* SnSi3 (space group P-4m2): PBEsol atomic volume 23.2 Å3/atom
* ZnRh3Ag2 (space group P4/mmm), on the lattice of Ag2Cu3Zn: PET-OMat-S (machine-learned potential) lowest zone-centre optic mode frequency (negative when imaginary) 97.80 cm^-1
* BSi2As (space group I-42d): r²SCAN elastic tensor component C33 208.9 GPa, elastic tensor component C44 114.8 GPa, isotropic Poisson ratio (VRH) 0.172, Vickers hardness (empirical model) 14.48 GPa, longitudinal wave velocity of the polycrystalline aggregate 8.162 km/s, speed of sound (shear waves, polycrystal) 5.139 km/s
* Fe2Mn (space group Cmcm), +1.2% biaxial strain in the (100) plane: MEAM (force field) atomic volume 12.1 Å3/atom
* lithium thiophosphate (space group P-43m): r²SCAN lattice parameter along the a axis 5.966 Å, calculated density 1.407 g/cm³, mean nearest-neighbour (NN) spacing 2.200 Å
* Cd5MgSe4Te2 (space group P3m1): SCAN0 calculated smallest direct gap 1.867 eV
* GaTa3 (space group Pmmn): r2SCAN+SOC formation energy from the elements -0.05 eV/atom
* TiRuRh2 (space group P4/mmm): HSE06 (remark: without LO-TO splitting) maximum zone-center phonon frequency (no LO-TO splitting) 224 cm^-1